DFT results

r2SCAN+U predicts that VO2(M1) [P21/c] has a density of 4.66 g/cm³ and an energy above competing phases of -17 meV/atom. Experiment gives it a density of 4.68 g/cm³.
r2SCAN+rVV10 predicts that monoclinic Rb2Pb2Se3 [C2/c, no. 15] has a density of 5.71 g/cm³, an energy above competing phases of -9 meV/atom and a cohesive energy of 3.23 eV/atom.
DFT-r2SCAN gives Ti6VIr5 [Cmmm] a density of 12.20 g/cm³, an energy above competing phases of 13 meV/atom, a cohesive energy of 6.56 eV/atom and a states at Fermi level of 0.45 per eV per atom.
DFT-r2SCAN gives tetragonal LiMgPtAl [P4/nmm, no. 129] a density of 6.98 g/cm³, an energy above competing phases of -14 meV/atom, a cohesive energy of 3.93 eV/atom and a states at Fermi level of 0.28 per eV per atom.
DFT-r2SCAN gives tetragonal Zr3Pd12Zn [P4/mmm, no. 123] a density of 10.71 g/cm³, an energy above competing phases of -4 meV/atom, a cohesive energy of 4.98 eV/atom and a states at Fermi level of 0.30 per eV per atom.
r2SCAN+rVV10 gives Cd8Te7Se [F-43m] a density of 5.75 g/cm³, an energy above competing phases of 7 meV/atom and a cohesive energy of 2.46 eV/atom.
DFT-r2SCAN predicts that monoclinic Bi3ScO6 [Cc, no. 9] (no spin) has a density of 7.85 g/cm³ and a cohesive energy of 4.64 eV/atom.
DFT-r2SCAN predicts that hexagonal TiPo [P6_3/mmc, no. 194] has a density of 8.14 g/cm³, an energy above competing phases of 141 meV/atom, a cohesive energy of 3.81 eV/atom and a states at Fermi level of 0.69 per eV per atom.
r2SCAN+rVV10 predicts that trigonal KBa2Pt [P-3m1, no. 164] has a density of 4.10 g/cm³, an energy above competing phases of 8 meV/atom, a cohesive energy of 3.35 eV/atom and a states at Fermi level of 0.58 per eV per atom.
DFT-r2SCAN predicts that orthorhombic V4Al5 [Fmmm, no. 69] has a density of 4.27 g/cm³, a cohesive energy of 4.32 eV/atom and a states at Fermi level of 0.51 per eV per atom.
r2SCAN+rVV10 gives AgCd2GaS4 [Pmn21] a density of 4.76 g/cm³, an energy above competing phases of 0 meV/atom and a cohesive energy of 3.34 eV/atom. In experiments on it, the density is 4.726 g/cm³ (orthorhombic, X-ray density).
DFT-r2SCAN gives orthorhombic DyTaN2 [Pnma, no. 62] a density of 12.33 g/cm³, an energy above competing phases of 16 meV/atom and a states at Fermi level of 0.11 per eV per atom.
r2SCAN+rVV10 predicts that monoclinic Ag3BiSe4 [P2/c, no. 13] has a density of 7.37 g/cm³, an energy above competing phases of 94 meV/atom and a cohesive energy of 2.98 eV/atom.
r2SCAN+rVV10 predicts that BaAs2P [C2] has a density of 5.01 g/cm³, an energy above competing phases of 32 meV/atom, a cohesive energy of 3.75 eV/atom and a states at Fermi level of 0.04 per eV per atom.
r2SCAN+rVV10 predicts that TiN has a density of 5.45 g/cm³, an energy above competing phases of -73 meV/atom, a cohesive energy of 6.88 eV/atom and a states at Fermi level of 0.40 per eV per atom. In the lab, it shows a density of 5.4 g/cm³ (cubic (fcc)) and a cohesive energy of 6.62 eV per atom (NaCl type).
DFT-r2SCAN predicts that monoclinic Er5S7 [C2/m, no. 12] has a density of 6.66 g/cm³, an energy above competing phases of 6 meV/atom and a states at Fermi level of 0.11 per eV per atom. When Er5S7 (C2/m) is measured, the density is 6.71 g/cm³ (x-ray).
DFT-r2SCAN gives cubic Nb6PtCu [Pm-3, no. 200] a density of 9.98 g/cm³, an energy above competing phases of 41 meV/atom, a cohesive energy of 6.23 eV/atom and a states at Fermi level of 1.19 per eV per atom.
DFT-r2SCAN predicts that hexagonal Ti5Ge3 [P6_3/mcm, no. 193] has a density of 5.92 g/cm³, an energy above competing phases of -44 meV/atom, a cohesive energy of 5.13 eV/atom and a states at Fermi level of 0.55 per eV per atom.
r2SCAN+U gives orthorhombic ZnV3O8 [Iba2, no. 45] a density of 3.89 g/cm³ and an energy above competing phases of -1 meV/atom.
r2SCAN+rVV10 gives tellurite (TeO2) a density of 5.79 g/cm³, an energy above competing phases of 6 meV/atom and a cohesive energy of 3.83 eV/atom. Experiment gives TeO2 (Pbca) a density of 5.87 g/cm³ (β). Experiment gives TeO2 (P41212) a cohesive energy of 3.57 eV per atom (heats of formation).
r2SCAN+rVV10 gives tetragonal CaAgSeF [P4/nmm, no. 129] a density of 5.66 g/cm³, an energy above competing phases of 17 meV/atom and a cohesive energy of 4.47 eV/atom.
r2SCAN+rVV10 predicts that triclinic PdIn24As7Se24 [P1, no. 1] has a density of 5.46 g/cm³, an energy above competing phases of 56 meV/atom and a cohesive energy of 3.29 eV/atom.
DFT-r2SCAN predicts that tetragonal HfZr2Si2 [P4/mbm, no. 127] has a density of 7.50 g/cm³, an energy above competing phases of -9 meV/atom, a cohesive energy of 6.33 eV/atom and a states at Fermi level of 0.72 per eV per atom.
r2SCAN+rVV10 predicts that rhombohedral Sn2Te3 [R-3m, no. 166] has a density of 6.50 g/cm³, an energy above competing phases of 0 meV/atom, a cohesive energy of 3.12 eV/atom and a states at Fermi level of 0.45 per eV per atom.